formula; symmetry; case; theory; result
BaGa₂GeSe₆; P3₂; ISPIN = 1; r²SCAN; volume 27.4 A^3/atom
Na₂Cd₁₂Se₂S₁₃; P1; -; r²SCAN+rVV10; E_f -0.76 eV/atom